Calculated properties

Crystal, Space group, System, Functional, Remark, Result
Fe5Pt (11-20) surface, R-3m, 3.9 Å slab, HSE06 hybrid DFT, "not the ground state; doubtful: the run may have ended in a false, metastable or unconverged electronic or spin state", work function Φ 4.12 eV
Ag2NiGaF8, Cmmm, -, DFT (PBEsol), -, K_0 70 GPa
Sn2Ge3SeTe4 (11-20) surface, R3m, 4.3 Å slab, r2SCAN meta-GGA, -, E_vac − E_CBM 3.92 eV
La4SnSe3, I4/mmm, -, optB88-vdW, -, electronic density of states near the Fermi level (within about 0.4 eV) 0.439 states/eV per atom
orthorhombic LaGaO3, -, -, MACE-MPA-0 (machine-learned potential), -, formation energy -2.84 eV/atom
Ta4Al2CN, P-3m1, "neutral nitrogen-site vacancy (VN), periodic cell with 32 atoms", r2SCAN meta-GGA, -, electronic density of states near the Fermi level (within about 0.4 eV) 0.354 states/eV per atom
Nb4VMn5, P4/mmm, "(110) surface, 6.3 Å film", DFT (PBEsol), doubtful, electronic density of states near the Fermi level (within about 0.2 eV) 1.015 states/eV per atom; spin polarization near E_F -38.81 %; highest spin moment of any atom 1.692 μB
Sr2CdSb2 (100) surface, Cmc2_1, 9.5 Å slab, HSE06 hybrid DFT, -, surface energy γ 0.72 J m⁻²
Ni2CuTe2S4, Cm, -, r²SCAN+D3(BJ), -, calculated energy band gap 0.00 eV
RbCuTe3 (001) surface, C2/c, 15.4 Å slab, DFT (PBEsol), -, surface energy γ 0.27 J m⁻²
Co3RuNi4Si4, Pm, -, r2SCAN meta-GGA, -, crystal density 7.825 g/cc; average nearest-neighbor distance ⟨d_NN⟩ 2.294 Å; lattice constant a 5.117 Å; cell length b 3.694 Å; cell parameter along the c axis 7.017 Å; interaxial angle β in the conventional cell 90.46 degrees
BaAl2B2O7, R32, -, DFT (PBEsol), -, formation energy -2.91 eV/atom